At the ωB97M-V/C-PCM//B3LYP-D4 level, the aqueous cleavage of the Si-N bond of Si(OH)-NH at a corner of the cage Si4(NH)6, whose other corners bear H (a cluster model of silicon nitride) by water (helped by H3PO4) (3 further explicit waters, etchant at 1 mol/L, a second alternative to the lowest path found, associative path) (remark: this method missed its lab check; the vibrations don't confirm a saddle; ωB97M-V's Si-N barriers are far below those from measured etch rates) shows a Δ‡G at 25 °C (greatest increase from the reactants or any preceding local minimum) of 73.5 kJ mol⁻¹.

According to PBE0-D3(BJ)/SMD//B3LYP-D4, the aqueous cleavage of the Si-N bond of Si(OH)3-N(SiH3)2 (a cluster model of silicon nitride) by water (3 further explicit waters, in pure water, associative path) (remark: this method missed its lab check; ωB97M-V's Si-N barriers are far below those from measured etch rates) has a Δ‡G at 25 °C (greatest increase from the reactants or any preceding local minimum) of 94.8 kJ mol⁻¹ and a log10(k_Eyring/s⁻¹) per bond at 25 °C in pure water of -3.8.

At the PBE0-D3(BJ)/SMD//B3LYP-D4 level, Ge–Ge bond cleavage by water in the Ge cluster model GeH(GeH3)2-GeH3 in the aqueous phase (+3 explicit H2O, pure H2O, direct, no adduct) (remark: this method missed its lab check; rough, as its top isn't a saddle; ωB97M-V's barriers for Ge and SiGe are far above those from measured etch rates) shows a Δ‡G at 25 °C (greatest increase from the reactants or any preceding local minimum) of 179.8 kJ mol⁻¹ and a log10(k_Eyring/s⁻¹) per bond at 25 °C in pure water of -18.7.

According to ωB97M-V/SMD//B3LYP-D4, the aqueous cleavage of the Y-O bond of Y(OH)2(H2O)-OSi(OH)3 (a cluster model of a silicate of Y) by water (pure-water hydrolysis, 3 explicit water molecules added) (remark: this method missed its lab check; the metal has fewer neighbors than in many solids, so may react far more easily than its film; the metal may hold too few waters; ωB97M-V's barriers on metals are below measured ones; forms with a further bridge, which can be much lower, were left out) has a Δ‡G at 25 °C (greatest increase from the reactants or any preceding local minimum) of 48.5 kJ mol⁻¹ and a log10(k_Eyring/s⁻¹) per bond at 25 °C in pure water of 4.3.

According to PBE0-D3(BJ)/SMD//B3LYP-D4, the aqueous cleavage of the Ge-H bond of GeH(GeH3)2-H (a cluster model of germanium) by water (helped by ethylenediamine) (3 additional explicit water molecules, 1 M etchant, associative mechanism) (remark: this method missed its lab check; rough, as its top isn't a saddle; ωB97M-V's barriers for Ge and SiGe are far above those from measured etch rates) has a Δ‡G at 25 °C (greatest increase from the reactants or any preceding local minimum) of 147.4 kJ mol⁻¹ and a log10 of the Eyring rate constant per bond (s⁻¹) at 25 °C and 1 M etchant of -13.0.

According to r²SCAN-D4/SMD//B3LYP-D4, Si–O scission by 2 HF(aq) in the Si(OSiH3)2F-OSiH3 cluster representing SiO2 (with 3 extra waters treated explicitly, 1 mol L⁻¹ preassembled etchant, via an associative path other than the lowest path identified) (remark: this method missed its lab check) has a Δ‡G at 25 °C (greatest increase from the reactants or any preceding local minimum) of 56.7 kJ mol⁻¹.

According to LC-ωPBE-D3(BJ)/SMD//B3LYP-D4, the aqueous cleavage of the Si-O bond of Si(OH)3-OH by two HF (with 3 extra waters treated explicitly, 1 mol L⁻¹ preassembled etchant, via an associative path other than the lowest path identified) (remark: this method missed its lab check) has a Δ‡G at 25 °C (greatest increase from the reactants or any preceding local minimum) of 63.1 kJ mol⁻¹.

At the r²SCAN-D4/SMD//B3LYP-D4 level, the wet-etch step in which aqueous OH⁻ breaks the Ge-Si bond of Ge(OSiH3)3-SiH3 (cluster model for SiGe with native oxide on top) (3 additional explicit water molecules, 1 M etchant, associative mechanism) (remark: this method missed its lab check; ωB97M-V's barriers for Ge and SiGe are far above those from measured etch rates) shows a Δ‡G at 25 °C (greatest increase from the reactants or any preceding local minimum) of 109.6 kJ mol⁻¹ and a log10 of the Eyring rate constant per bond (s⁻¹) at 25 °C and 1 M etchant of -6.4.

At the ωB97M-V/C-PCM//B3LYP-D4 level, silicon–hydrogen bond hydrolysis by liquid water for silicon modeled as a Si(SiH3)F2-H cluster (associative mechanism, in pure water, 3 extra water molecules treated explicitly) (remark: this method missed its lab check) shows a Δ‡G at 25 °C (greatest increase from the reactants or any preceding local minimum) of 70.1 kJ mol⁻¹ and a log10(k_Eyring/s⁻¹) per bond at 25 °C in pure water of 0.5.

According to ωB97M-V/SMD//B3LYP-D4, the aqueous oxidation of the Si-Si bond of SiH-Si at a corner of a ten-atom cage cut from silicon and capped with H, as on a (111) face (a cluster model of silicon) by H2O2 (extra explicit H2O: 3, etchant: 1 mol/L, mechanism: one-step oxidation) (remark: this method missed its lab check) has a Δ‡G at 25 °C (greatest increase from the reactants or any preceding local minimum) of 120.9 kJ mol⁻¹, a log10 of the Eyring rate constant per bond (s⁻¹) at 25 °C and 1 M etchant of -8.4 and a log_10 of the per-bond second-order Eyring rate constant (M⁻¹ s⁻¹) at 25 °C in the dilute limit of -8.4.

At the ωB97M-V/SMD//B3LYP-D4 level, Si-H bond oxidation by H2O2 in water (SiGe cluster model Si(GeH3)(SiH3)(OH)-H) (3 extra explicit H2O, [etchant] = 1 M, multistep oxidation, not the lowest path found) (remark: this method missed its lab check) shows a Δ‡G at 25 °C (greatest increase from the reactants or any preceding local minimum) of 129.6 kJ mol⁻¹.

At the ωB97M-V/C-PCM//B3LYP-D4 level, the aqueous reaction of water with the GaP model cluster Ga(OH)2(H2O)-PH2 that breaks the Ga–P bond (pure-water hydrolysis, 3 explicit water molecules added) (remark: this method missed its lab check; the metal has fewer neighbors than in many solids, so may react far more easily than its film; the metal may hold too few waters; ωB97M-V's barriers on metals are below measured ones) shows a Δ‡G at 25 °C (greatest increase from the reactants or any preceding local minimum) of 74.9 kJ mol⁻¹ and a log10(k_Eyring/s⁻¹) per bond at 25 °C in pure water of -0.3.